r2SCAN predicts that MgCd3O4 (magnesium cadmium oxide) (space group Cmmm, orthorhombic) has a crystal density of 7.24 g/cm3, an E_hull (compound itself excluded from the hull) of 61 meV/atom and an E_coh of 3.66 eV per atom.

HSE06 gives Na8UO6 (sodium uranium oxide) (space group R-3, rhombohedral) a calculated direct gap Eg^dir of 1.24 eV.

r2SCAN predicts that Lu2HfN3 (space group P-3m1) has a net spin moment of 0.00 Bohr magnetons per atom.

r²SCAN+rVV10 gives In2SbAs (space group P-4m2, tetragonal) a formation energy from the elements of -0.26 eV per atom.

r2SCAN gives the (100) surface of Ga2Ge2O7 (space group C2/m, monoclinic) (remark: perhaps lowered by a distortion) an E_surf of 0.82 J m-2.

HSE06 gives K6MnSe4 (potassium manganese selenide) (space group P63mc, hexagonal) a calculated direct gap Eg^dir of 2.53 eV.

r2SCAN predicts that the (100) surface of Sr3SiO5 (space group P4/ncc, tetragonal) has an E_surf of 1.03 J m-2.

HSE06 predicts that Ce2HfO5 (cerium hafnium oxide) (space group C2/c, monoclinic) has a calculated bandgap of 2.45 eV.

HSE06 gives CuTi5TaO13 (space group Cm) a calculated direct gap Eg^dir of 2.92 eV, a calculated band gap in the presence of spin-orbit coupling of 2.85 eV, a crystal density of 4.35 g/cm3 and an E_hull (compound itself excluded from the hull) of 49 meV/atom.

r²SCAN+rVV10 predicts that the (100) surface of BaCdS2 (barium cadmium sulfide) (space group Pnma, orthorhombic) has an E_surf of 0.75 J m-2.

r2SCAN predicts that the Ti-Pd-Hg compound Ti2PdHg (space group P4/nmm, tetragonal) has a formation energy from the elements of -0.31 eV per atom.

r²SCAN+U predicts that Ga3CrO6 (gallium chromium oxide) (space group I-4m2, tetragonal) has a V/N of 10.5 Å³ per atom.

r²SCAN+U predicts that GaCrMo2O8 (gallium chromium molybdenum oxide) (space group Immm, orthorhombic) has an overpotential for water oxidation to O₂ of 0.43 V, a reaction free energy of the OH* → O* step of 1.61 eV, an OH adsorption free energy of 0.82 eV and an absolute difference between 1.6 eV and the free energy change of the OH-to-O step of 0.01 eV.

r2SCAN predicts that Cr5B3 (space group I4/mcm) has a shear modulus G of 216 GPa and a Young modulus of 527 GPa.

HSE06+D3 predicts that Zn9O9HF (space group P21, monoclinic) has a net spin moment of 0.00 Bohr magnetons per atom.

r2SCAN predicts that the (001) surface of Ta2O5 (space group P42/mmc) (on: cation) (remark: with the H2O split) has an adsorption energy of H2O at a cation site of -1.02 eV and a H2O adsorption energy minus NH3 adsorption energy on a metal/metalloid cation of 0.16 eV.